Calculated properties

r²SCAN on HSE06 geometries predicts that the C(N)–Vac(N) center in wurtzite aluminum nitride (P6_3mc, hexagonal) (charge +3, spin 1/2, about Cs symmetry, nucleus: Al with 4 N at 1.88 to 1.92 Å, 4.82 Å from the atom with the most spin, mean of 2 alike) (remark: the isotropic part lacks core polarization) has an isotropic hyperfine parameter a for ²⁷Al of 5.81 MHz and a ²⁷Al dipolar hyperfine coupling b (A_∥ = a_iso + 2b) of 1.72 MHz.
rev-vdW-DF2//r²SCAN+rVV10 gives XeF2 on bare TiO2 anatase (101) (coverage 0.86 per nm², reacted: split into Xe (unbound) and 2 × F (on Ti), 2 Xe-F bonds opened) (remark: not checked against measurements; other products may be lower) a reaction energy for chemisorption from the gas, with reaction at the surface (negative = exothermic) of -1.57 eV.
harmonic transition-state theory on optB88-vdW//rev-vdW-DF2 gives MoBr4* → MoBr3* + Br* on Mo(110) precovered with 8.0 N/nm² (supercell area of 1.12 nm²) (remark: the same calculation in rev-vdW-DF2 missed its lab check on clean surfaces' barriers; an adsorbed state may be short-lived; the saddle has no imaginary mode on a rigid slab; the layer rearranges into a higher form than its reference, and a lower one may exist) a 300 °C reverse rate constant per site at unit coverages, log10(k/s⁻¹) of 6.7.
HSE06 + transition-state theory with r²SCAN prefactors predicts that V_O in amorphous In-Ga-Zn-O (In:Ga:Zn = 4:1:1 at. ratio) (sample #2, 174 atoms) (remark: a learned potential made the glass; not checked against measurements; the highest saddle's energy is only estimated; corrected for the glass's own relaxation) has an activation energy for defect diffusion (charge +2, 100–400 °C) of 1.48 eV and a log₁₀(D₀ / cm² s⁻¹) for charge state +2, 100–400 °C of -1.6.
ωB97X-D3(BJ) predicts that gaseous Se(CF3)⁻ (singlet, anion of: (trifluoromethyl)selenium) has an internuclear separation R(Se–C) of 1.905 Å.
binary-encounter-Bethe (BEB) theory on Hartree-Fock orbitals with an ωB97M-V threshold predicts that gaseous Re(OH)3 (name: trihydroxorhenium) (remark: not checked against measurements; Hartree-Fock's electronic state may differ from DFT's) has a total electron ionization (EI) cross-section maximum of 10.1 Å² and a peak position of the electron-impact ionization cross section of 88 eV.
LDA + Kubo-Greenwood on PBEsol geometries gives amorphous Al3Ta (a-Al3Ta) (melt-quenched, static structure) (remark: the same calculation in r2SCAN missed its lab check on glasses; a learned potential made the glass) a residual resistivity of 166 μΩ cm.
ωB97M-V//PBE0-D3(BJ) gives the gas-phase reaction Br2 → 2 Br (remark: not checked against measurements) a ΔH_298K of reaction of 173.9 kJ/mol.
transition-state theory on ωB97M-V//r²SCAN+rVV10 gives dichlorobis(cyclopentadienyl)hafnium adsorbed on a-SiO2 (4.1 OH/nm²) (surface cell area 1.45 nm²) (remark: not checked against measurements; one patch of a glass that a learned potential made; the reference surface relaxed to a lower form; the slab has a lower form) an Arrhenius activation energy of molecular desorption at 250 °C of 1.29 eV, a log10 of the molecular desorption rate constant in s⁻¹ at 150 °C of 3.0, a log10 of the molecular desorption rate constant in s⁻¹ at 250 °C of 6.0, a log10 of the molecular desorption rate constant in s⁻¹ at 350 °C of 7.9 and a log10 of the molecular desorption rate constant in s⁻¹ at 450 °C of 9.4.
r²SCAN gives the point defect N(i) in titanium disilicide (TiSi2) (Fddd, orthorhombic) (N at its preferred site, with 2 Si and 1 Ti in its coordination shell) (remark: rough, from a coarse k-mesh) a trace of the relaxation volume tensor of 9.6 Å^3.
ωB97X-D3(BJ) gives the vapor-phase oxidative addition (OA) step PtCl2(CO) + CH3OH → PtH(CH3O)Cl2(CO) a S(products) − S(reactants) at 298 K and 1 bar of -165.0 J/(mol K) and a reaction zero-point energy change ΔE_ZPE of -1.2 kJ/mol.
r²SCAN predicts that charge-compensated Ga-doped tetragonal Hf0.5Zr0.5O2 (P42/nmc) with Ga on 6.25% of cation sites and vacancies on 1.56% of O sites (epitaxially strained to the (111) plane of the polar phase at -1% biaxial strain, in its own lowest-energy orientation, single Hf15Zr15Ga2O63 SQS) (remark: the same calculation in r2SCAN+rVV10 missed its lab check; the tetragonal cell is distorted, and is tetragonal only on average) has a mean static dielectric constant at fixed strain of 38.8, an out-of-plane static permittivity at fixed strain, fourfold axis about 55° from the film normal of 36.7, a lowest principal static κ at fixed strain of 19.0, a middle eigenvalue of the static dielectric tensor at fixed strain of 41.9 and a highest principal static relative permittivity at constant strain of 55.6.
LAK on r²SCAN geometries gives an O atom (bonded to 1 In, 1 Ga and 1 Zn at 1.82 to 2.16 Å) in InGaZnO4 (amorphous, quench rate = 3 K/ps) (quenched structure 3, no defects) (remark: such values missed their lab check; a learned potential made the glass) an electric quadrupole coupling constant C_Q of the O-17 nucleus of -4.72 MHz.
LAK on r²SCAN geometries gives a Zn atom (bonded to 4 O; 3.99 Å from the defect) at interstitial H (charge +1; as a hydroxyl; nearest metals Zn at 2.4 Å, Zn at 2.4 Å, Zn at 2.4 Å, Zn at 2.5 Å and Zn at 2.5 Å) in In-Zn-O in the amorphous phase (In:Zn at. ratio 1:5) (remark: such values missed their lab check; a learned potential made the glass) a C_Q (e²qQ/h) of ⁶⁷Zn of -16.5 MHz.
r²SCAN predicts that a Zn atom (bonded to 4 O; 3.34 Å from the defect) at an O vacancy holding two H (charge 0; as two H on metals; the missing O was bonded to 2 In and 2 Zn; nearest metals Zn at 2.0 Å, In at 2.1 Å, In at 2.2 Å, Zn at 2.5 Å and Zn at 3.4 Å) in amorphous In-Ga-Zn oxide (In:Ga:Zn = 2:1:1) (remark: such values missed their lab check; a learned potential made the glass) has a C_Q (e²qQ/h) of ⁶⁷Zn of -20.4 MHz and an EFG asymmetry parameter η of 0.69.
LAK on r²SCAN geometries predicts that an H atom (of a hydroxyl; nearest O at 0.995 and 1.77 Å; its O has Ga at 1.89 Å (which has 5 O), Zn at 1.93 Å (4 O)) at interstitial H (charge +1; as a hydroxyl; nearest metals Ga at 2.3 Å, Zn at 2.4 Å, Ga at 2.8 Å, In at 3.1 Å and Zn at 3.2 Å) in amorphous In-Ga-Zn oxide (In:Ga:Zn = 4:2:3) (remark: such values missed their lab check, which had only other elements; a learned potential made the glass) has a nuclear quadrupole coupling constant C_Q of ²H of 0.207 MHz and an EFG asymmetry parameter η of 0.06.
r²SCAN predicts that oxygen interstitial in an ruthenium(0001)/amorphous Al2O3/ruthenium(0001) stack (in the electrode, 3.5 Å from interface 1, 10.5×10¹³ cm⁻²) (remark: one site in one model; only its sign was checked against measurements) has an electron injection barrier shift (positive = EWF increase) of -0.03 eV.
binary-encounter-Bethe (BEB) theory on Hartree-Fock orbitals with an ωB97M-V threshold gives gaseous GeF4(NH3) (name: amminetetrafluorogermanium) (remark: not checked against measurements) a total electron ionization cross section at 15 eV of 0.0806 Å², a total electron ionization cross section at 20 eV of 0.818 Å², a total electron ionization cross section at 30 eV of 3.57 Å², a total electron ionization cross section at 50 eV of 6.67 Å², a total electron ionization cross section at 70 eV of 8.01 Å² and a total electron ionization cross section at 100 eV of 8.63 Å².
HSE06 on r²SCAN geometries predicts that a Ga atom (with a share of the trapped electrons; neighbours O at 1.84, 1.89 and 1.98 Å; nearest metal Zn at 2.45 Å; 2.1 Å from the defect) at an O vacancy (charge 0; the missing O was bonded to 1 In, 1 Ga and 2 Zn; nearest metals Zn at 1.8 Å, Ga at 2.1 Å, In at 2.5 Å, Zn at 2.6 Å and Zn at 2.9 Å) in amorphous In-Ga-Zn oxide (In:Ga:Zn = 1:1:2) (remark: such values missed their lab check; a learned potential made the glass) has a ⁷¹Ga quadrupole coupling constant (C_Q) of -23.6 MHz and an EFG asymmetry parameter η of 0.73.
r²SCAN+rVV10 gives monolayer H-MoTe2 on a polar monolayer of CuInP2S6 (√3×√3 on 1×1 cells, rotated by 30°, the polar layer strained to fit, the polar layer's dipole towards H-MoTe2, which lies on its side with the Cu) (remark: not checked against measurements) a valence band offset (H-MoTe2's edge minus the polar layer's) of 0.930 eV, a valence band edge of H-MoTe2 relative to the vacuum below the polar layer of -5.682 eV, a conduction band offset (H-MoTe2's edge minus the polar layer's) of -0.060 eV and a conduction band edge of H-MoTe2 relative to the vacuum below the polar layer of -4.491 eV.
r²SCAN + transition-state theory with a kT/h prefactor gives near-interfacial V_O in an amorphous Al2O3/InGaZnO4 bilayer, both layers amorphous (1.4 Å into the amorphous Al2O3 from interface 2, total charge +1, reaction: H in the O vacancy → the vacancy + H on a nearby anion) (remark: one path at one site in one model; not checked against measurements) a log10(k_forward [s⁻¹]), ZPE included, at 125 °C of -18.0 and a log10(k_forward [s⁻¹]), ZPE included, at 400 °C of -5.1.
CCSD(T)//PBE0-D3(BJ) predicts that the gas-phase reaction PH2(SH) → PH + H2S (remark: not checked against measurements; the products need a change of spin) has a ΔH^‡(298 K), single step of 242.5 kJ/mol.
r²SCAN-D4//ωB97X-D3(BJ) predicts that the gas-phase ion-pair formation e⁻ + c-C4H7F → C4H6F⁺ (SMILES F[C]1CCC1) + H⁻ + e⁻ (parent molecule: fluorocyclobutane) (remark: not checked against measurements) has a thermochemical threshold at 0 K of 10.38 eV.
r²SCAN on HSE06 geometries predicts that the point defect Vac(Ge) in diamond-cubic germanium (Fd-3m, cubic) (at the measured lattice, charge -2, spin 1, about C3v symmetry, nucleus: Ge with 3 Ge at 2.49 to 2.51 Å, with the most spin, mean of 3 alike) (remark: the ground state is unsure; probably depends on the cell's size; sensitive to the k-mesh; the isotropic part lacks core polarization) has an isotropic ⁷³Ge hyperfine constant of -84.9 MHz and an anisotropic ⁷³Ge hyperfine coupling constant b (A∥ = a + 2b) of -4.45 MHz.